Calculated properties

Formula	Space group	Case	Theory	Remark	Result
AgCoCl3	Cmc21, no. 36	ultrathin sheet, 1 ML	rVV10	not the ground state	cleaving energy 0.27 J/m^2
Mo9NiSi6	C2, no. 5	neutral Mo vacancy (6-fold site), 32-atom supercell	r²SCAN	-	D(E) averaged from about 0.4 eV below to about 0.4 eV above E_F 0.519 states/eV per atom
ZrVS4	Pc	(010) surface, 12.0 Å film	HSE	doubtful	electron affinity χ 5.75 eV
Pd12In3Sb	P4/mmm, no. 123	neutral H interstitial, supercell size: 32 atoms, reference: pure elements	GGA-PBEsol	-	E_f -0.51 eV
copper selenophosphate (Cu3PSe4)	Pmn21, no. 31	substitutional Sn on the Cu site (site 1 of 2), substitution level 1/12	mBEEF	-	calculated HOMO-LUMO gap 0.000 eV
BeZn4Se3Te2	Imm2, no. 44	-	r²SCAN	-	average electron effective mass 0.15 mₑ
AgAl5	P3m1, no. 156	neutral B interstitial, 48-atom host supercell, Al-rich regime	MACE-MPA-0 (machine-learned potential)	-	E_f 0.62 eV
SrAg6As2	P4/mmm, no. 123	substitutional In on the Ag site (site 1 of 3), substitution level 1/24	HSE	-	D(E) averaged from about 0.4 eV below to about 0.4 eV above E_F 0.268 states/eV per atom
Ti4As3	I-43d, no. 220	substitutional Si on the As site, substitution level 1/12	LDA	doubtful: it includes the strain energy of another functional's geometry	energy of substitution 0.56 eV
Ba2EuReO6	Fm-3m, no. 225	(110) slab, thickness t = 6.0 Å	r²SCAN	not the ground state	net magnetic moment μ 0.80 μ_B/atom
hP16-WB3	P63/mmc	neutral W vacancy (site 2 of 2), 48-atom cell, B-rich	mBEEF	doubtful: it includes the strain energy of another functional's geometry	E_f 3.93 eV
Zr2Ti3Ir	R-3m	V substituting for Ti, 1 in 12	GGA-PBEsol	-	D(E) averaged from about 0.4 eV below to about 0.4 eV above E_F 1.116 states/eV per atom